{"formula": "Bi3AsO6", "sg": "R-3m", "xc": "DFT-r2SCAN", "net moment [μB/atom]": 0.0}
{"formula": "CrS3 (chromium trisulfide)", "sg": "Im-3", "xc": "DFT-PBE", "net moment [μB/atom]": 0.0}
{"formula": "Sr2CuTeO6", "sg": "I4/m", "xc": "DFT-HSE06", "net moment [μB/atom]": 0.0}
{"formula": "Li2PtS3", "sg": "C2/m", "xc": "DFT-PBE", "net moment [μB/atom]": 0.0}
{"formula": "Ag3Ni2F7", "sg": "Immm", "xc": "r2SCAN+U", "net moment [μB/atom]": 0.0}
{"formula": "MnNbO4", "sg": "C2/m", "xc": "DFT-r2SCAN", "net moment [μB/atom]": 0.0}
{"formula": "KMn3O4", "sg": "I-4", "xc": "DFT-HSE06", "net moment [μB/atom]": 0.5}
{"formula": "Li2CdGeO4", "sg": "I-42m", "xc": "r2SCANh", "net moment [μB/atom]": 0.0}
{"formula": "FeOF (iron oxyfluoride)", "sg": "P31m", "xc": "DFT-HSE06", "net moment [μB/atom]": 0.6}
{"formula": "GeSbSe3", "sg": "R-3", "xc": "rev-vdW-DF2", "net moment [μB/atom]": 0.0}
{"formula": "SrEuSe2", "sg": "P-3m1", "xc": "DFT-r2SCAN", "net moment [μB/atom]": 1.8}
{"formula": "Zr2Cl", "sg": "R-3m", "xc": "r2SCAN+rVV10", "net moment [μB/atom]": 0.0}
{"formula": "KLiCd3S4", "sg": "I-4m2", "xc": "HSEsol", "net moment [μB/atom]": 0.0}
{"formula": "NaCdSb", "sg": "F-43m", "xc": "r2SCAN+rVV10", "net moment [μB/atom]": 0.0}
{"formula": "Ag7ZrF15", "sg": "Cm", "xc": "DFT-HSE06", "net moment [μB/atom]": 0.0}
{"formula": "wurtzite-kesterite copper zinc silicon sulfide", "xc": "DFT-r2SCAN", "net moment [μB/atom]": 0.0}
{"formula": "NdRu2BeGaGe", "sg": "P4mm", "xc": "DFT-PBE", "remark": "4f moments left out", "net moment [μB/atom]": 0.0}
{"formula": "Al(OH)2Br·2H2O", "sg": "C2/c", "xc": "r2SCAN+rVV10", "net moment [μB/atom]": 0.0}
{"formula": "NaGeVO5", "sg": "Cc", "xc": "DFT-r2SCAN", "net moment [μB/atom]": 0.0}
{"formula": "KB2H7", "sg": "Iba2", "xc": "DFT-r2SCAN", "net moment [μB/atom]": 0.0}
{"formula": "KMoOCl4", "sg": "P4", "xc": "r2SCAN+U+rVV10", "net moment [μB/atom]": 0.0}
{"formula": "TbFeO3 (terbium orthoferrite)", "sg": "R3c", "xc": "DFT-r2SCAN", "remark": "4f moments left out", "net moment [μB/atom]": 0.0}
{"formula": "ScUO3", "sg": "Imma", "xc": "DFT-r2SCAN", "net moment [μB/atom]": 0.6}
{"formula": "LiCoRhSb", "sg": "P4/nmm", "xc": "DFT-r2SCAN", "net moment [μB/atom]": 0.2}